According to HSE06+D3, Ba3PbO4 [Amm2] has a computed band gap of 2.71 eV.
At the PBEsol level, Nb4Ru4C3N [No. 107] shows a density of states within about 0.4 eV of the Fermi energy of 0.663 states/eV per atom, a polycrystalline shear modulus in the Voigt-Reuss-Hill approximation of 174.2 GPa, a Hill-averaged Young's modulus of 438.2 GPa, a maximum zone-centre phonon frequency ω_max of the modelled cell of 720.5 1/cm, a Poisson's ratio (Voigt–Reuss–Hill average) of 0.257 and a longitudinal sound speed in the polycrystalline material of 7.473 km/s.
According to PBEsol, MgSnCoF6(11-20) surface [No. 149] (10.6 Å film) has a largest on-site spin moment of 2.596 μB.
According to HSE06, LaRh2Si2N(1 0 0) surface [No. 139] (6.0 Å film) has a density of states within about 0.2 eV of the Fermi energy of 0.341 states/eV per atom.